DFT results

At the PET-OMAD-S (machine-learned potential) level, a (110)-oriented surface of tetragonal TiTa<sub>2</sub>NbC<sub>4</sub> (P4mm) (film 4.4 angstroms in thickness) shows a surface energy of 1.84 J/m2.